{"compound": "monoclinic HfO2", "space_group": "P21/c", "system": "La on Hf's site next to Zr on Hf's site, net spin 1 μB at charge 0 and 0 μB at charge -1", "method": "HISS", "remark": "such values missed their lab check", "vertical emission energy if radiative (electron capture at charge 0) [eV]": 3.66}
{"compound": "hexagonal gallium(III) nitride", "system": "V_Ga–Zn_Ga, net spin 0 μB at charge 0 and 1 μB at charge -1, in a metastable form at charge -1", "method": "DD-r²SCAN", "remark": "the same atoms are lower as another defect; such values missed their lab check", "vertical emission energy if radiative (electron capture at charge 0) [eV]": 0.51, "vertical photoionization energy (electron release from charge -1) [eV]": 2.53, "vertical emission energy if radiative (hole capture at charge -1) [eV]": 1.16, "vertical photoionization energy (hole release from charge 0) [eV]": 3.18}
{"compound": "ordered Hf0.5Zr0.5O2", "space_group": "Pc", "system": "Al_Hf center, net spin 1 μB at charge 0 and 0 μB at charge -1", "method": "DFT-HSE06", "remark": "the same atoms are lower as another defect; such energies were too low in their lab check", "vertical emission energy if radiative (electron capture at charge 0) [eV]": 3.07}
{"compound": "anatase titania", "space_group": "I41/amd", "system": "Cu_Ti center, net spin 2 μB at charge -1 and 1 μB at charge -2", "method": "DFT-HSE06", "remark": "such energies were too low in their lab check", "vertical emission energy if radiative (electron capture at charge -1) [eV]": 1.09, "vertical photoionization energy (electron release from charge -2) [eV]": 3.14}